Calculated properties

| Compound | Symmetry | System | Theory | Remark | Result |
|---|---|---|---|---|---|
| BaH5O3Cl | P4/nmm | Y substituting for Ba, 1 in 4 | HSE06+D3(BJ) | - | computed widest gap near the Fermi level 6.205 eV; computed gap between filled and empty levels 0.212 eV; net spin moment of the cell 1 μB; largest spin moment on one atom 0.640 μB |
| MgAgBi | F4̄3m | - | HSE06 | doubtful: it includes the strain energy of another functional's geometry | energy of formation -0.17 eV per atom |